DFT results

Task: estimate the r²SCAN+rVV10//rev-vdW-DF2 result for NH3* → NH2* + H* on Ir(211) precovered with 1.8 CH2CHCH2/nm² (lateral cell area: 1.09 nm²) (remark: the same calculation in rev-vdW-DF2 missed its lab check on clean surfaces' barriers).
Answer: E_TS − E_IS, with the adsorbed reactant as initial state 0.99 eV, reverse activation barrier from the separately adsorbed products 1.76 eV and ΔE_a,app (covered − clean), with gas-phase reference states 0.45 eV

Task: estimate the RPBE//rev-vdW-DF2 result for the reaction SiBrI3* → SiI3* + Br* on Si-terminated Mo5Si3(110).
Answer: E_TS − E_IS, with the adsorbed reactant as initial state 0.49 eV and E_TS relative to the gas-phase reactant -0.19 eV